Within DFT-PBEsol, the barium copper tungsten oxide Ba2CuWO6 in I4/mmm is found to have an enthalpy of formation of -2.35 eV/atom.